Computed values

bulk InAs (F-43m) in which Ge substitutes for 6.25% of the As (N_Ge = 1.1×10²¹ cm⁻³), periodic doping, neutral charge state, lattice vectors held at pristine r2SCAN+rVV10 values, SOC off | TASK on r2SCAN geometries (remark: not checked against measurements) | shift on doping of the lowest level into which the valence band edge splits: -0.709 eV | spectral weight of the lowest level into which the valence band edge splits: 7 % | shift on doping of the second-lowest level into which the valence band edge splits: 0.205 eV | spectral weight of the second-lowest level into which the valence band edge splits: 92 %
In2O3 (Ia-3) with F on 4.17% of the O sites (1.9×10²¹ cm⁻³), periodic array of neutral dopants, at the undoped r2SCAN lattice, no spin-orbit coupling | DFT-r2SCAN (remark: not checked against measurements) | shift on doping of the lowest level into which the valence band edge splits: -0.098 eV | spectral weight of the lowest level into which the valence band edge splits: 35 % | shift on doping of the second-lowest level into which the valence band edge splits: -0.021 eV | spectral weight of the second-lowest level into which the valence band edge splits: 60 %
In<sub>2</sub>O<sub>3</sub> (Ia-3) doped on In sites at an atomic ratio Sb/(Sb + In) = 6.25% (1.9×10²¹ cm⁻³), neutral dopant in a periodic supercell, site coordinated by 6 O, undoped r2SCAN lattice parameters, without SOC | HSE06 on r2SCAN geometries (remark: not checked against measurements) | shift on doping of the lowest level into which the valence band edge splits: -0.092 eV | spectral weight of the lowest level into which the valence band edge splits: 40 % | shift on doping of the second-lowest level into which the valence band edge splits: -0.048 eV | spectral weight of the second-lowest level into which the valence band edge splits: 54 %
GaN (P63mc) at a doping level of 1.2×10²¹ cm⁻³ (2.78% substitution of N by Ge), neutral dopants in a periodic supercell, undoped r2SCAN lattice parameters, without SOC | HSE06 on r2SCAN geometries (remark: not checked against measurements) | shift on doping of the lowest level into which the valence band edge splits (majority spin): -0.135 eV | spectral weight of the lowest level into which the valence band edge splits (majority spin): 76 % | shift on doping of the second-lowest level into which the valence band edge splits (majority spin): 1.184 eV | spectral weight of the second-lowest level into which the valence band edge splits (majority spin): 17 %
InGaZnO4 (R3m) with Sc on 25% of the Zn sites (3.1×10²¹ cm⁻³), crystal with Ga and Zn in separate layers, periodic array of neutral dopants, at the undoped r2SCAN lattice, no spin-orbit coupling | TASK on r2SCAN geometries (remark: not checked against measurements; the valence band edge is ill-defined) | shift on doping of the lowest level into which the valence band edge splits: -1.006 eV | spectral weight of the lowest level into which the valence band edge splits: 17 % | shift on doping of the second-lowest level into which the valence band edge splits: -0.499 eV | spectral weight of the second-lowest level into which the valence band edge splits: 48 % | shift on doping of the third-lowest level into which the valence band edge splits: 6.368 eV | spectral weight of the third-lowest level into which the valence band edge splits: 10 %
R3m InGaZnO<sub>4</sub> with 6.25% of the O atoms replaced by S (3.1×10²¹ cm⁻³), crystal with Ga and Zn in separate layers, periodic array of neutral dopants, site beside 1 Ga and 3 Zn, at the undoped r2SCAN lattice, site symmetry 3m, no spin-orbit coupling | DFT-r2SCAN (remark: not checked against measurements; another form is close in energy, and other methods may prefer it) | shift on doping of the lowest level into which the valence band edge splits: -0.472 eV | spectral weight of the lowest level into which the valence band edge splits: 15 % | shift on doping of the second-lowest level into which the valence band edge splits: 0.396 eV | spectral weight of the second-lowest level into which the valence band edge splits: 62 %
ZnO (P63mc) at a doping level of 1.2×10²¹ cm⁻³ (2.78% substitution of O by Se), neutral dopants in a periodic supercell, undoped r2SCAN lattice parameters, without SOC | LAK on r2SCAN geometries (remark: not checked against measurements) | shift on doping of the lowest level into which the valence band edge splits: -0.136 eV | spectral weight of the lowest level into which the valence band edge splits: 42 % | shift on doping of the second-lowest level into which the valence band edge splits: 0.221 eV | spectral weight of the second-lowest level into which the valence band edge splits: 50 %
bulk SiGe (F-43m) in which In substitutes for 6.25% of the Si (N_In = 1.5×10²¹ cm⁻³), neutral dopants arranged periodically in an ordered alloy, fixed undoped r2SCAN cell, without spin-orbit interaction | TASK on r2SCAN geometries (remark: not checked against measurements) | shift on doping of the lowest level into which the valence band edge splits: -1.053 eV | spectral weight of the lowest level into which the valence band edge splits: 10 % | shift on doping of the second-lowest level into which the valence band edge splits: 0.285 eV | spectral weight of the second-lowest level into which the valence band edge splits: 87 %
GaN (P63mc) with Te on 6.25% of the N sites (2.7×10²¹ cm⁻³), periodic array of neutral dopants, at the undoped r2SCAN lattice, no spin-orbit coupling | HSE06 on r2SCAN geometries (remark: not checked against measurements; its carriers are neither clearly free nor bound; the valence band edge is ill-defined) | shift on doping of the lowest level into which the valence band edge splits: -0.313 eV | spectral weight of the lowest level into which the valence band edge splits: 65 % | shift on doping of the second-lowest level into which the valence band edge splits: 1.266 eV | spectral weight of the second-lowest level into which the valence band edge splits: 24 %
2H-MoS2 (P63/mmc) with Ta on 12.5% of the Mo sites (2.3×10²¹ cm⁻³), bulk layered crystal, periodic array of neutral dopants, at the undoped r2SCAN+rVV10 lattice, no spin-orbit coupling | HSE06 on r2SCAN+rVV10 geometries (remark: not checked against measurements) | shift on doping of the lowest level into which the valence band edge splits: -0.880 eV | spectral weight of the lowest level into which the valence band edge splits: 7 % | shift on doping of the second-lowest level into which the valence band edge splits: 0.319 eV | spectral weight of the second-lowest level into which the valence band edge splits: 90 %
R3m InGaZnO<sub>4</sub> with 25% of the Zn atoms replaced by La (3.1×10²¹ cm⁻³), Ga and Zn on separate crystal planes, periodically arranged neutral dopants, cell fixed to the undoped r2SCAN one, spin-orbit interaction omitted | TASK on r2SCAN geometries (remark: not checked against measurements; the valence band edge is ill-defined) | shift on doping of the lowest level into which the valence band edge splits: -1.136 eV | spectral weight of the lowest level into which the valence band edge splits: 8 % | shift on doping of the second-lowest level into which the valence band edge splits: -0.962 eV | spectral weight of the second-lowest level into which the valence band edge splits: 15 % | shift on doping of the third-lowest level into which the valence band edge splits: -0.569 eV | spectral weight of the third-lowest level into which the valence band edge splits: 45 %
Si (Fd-3m) with In on 1.85% of the Si sites (9.2×10²⁰ cm⁻³), periodic array of neutral dopants, at the undoped r2SCAN lattice, no spin-orbit coupling | TASK on r2SCAN geometries (remark: not checked against measurements) | shift on doping of the lowest level into which the valence band edge splits: -0.544 eV | spectral weight of the lowest level into which the valence band edge splits: 24 % | shift on doping of the second-lowest level into which the valence band edge splits: 0.315 eV | spectral weight of the second-lowest level into which the valence band edge splits: 74 %